DFT results

Within GGA-PBEsol, the band of the antisymmetric C-H stretch of CH3 bonded to Si (4 modes per cell) at the reacting site before the step O-H* + O-SiMe2(NMe2)* → (O)2SiMe2* + HNMe2 (earlier: SiMe2(NMe2)2 binds at O-H and loses NMe2 as HNMe2) on a-SiO2 (4.1 OH/nm²) (computational cell 1.5 nm² in area) (remark: one small patch, and a learned potential made the glass) is found to have an average interatomic distance in the bonds that stretch of 1.103 Å.
The band of the antisymmetric C-H stretch of CH3 bonded to N (the lower in wavenumber of 2 such; 5 modes per cell) at the reacting site after the step Si-H* + HfCp(NMe2)3 → Si-Hf(C5H5)(NMe2)2* + HNMe2 on Si(100)-(2×1), with one H on each dimer atom (1.2 nm² cell) was studied in rev-vdW-DF2 (remark: the product may have lower forms), where its average interatomic distance in the bonds that stretch equals 1.110 Å.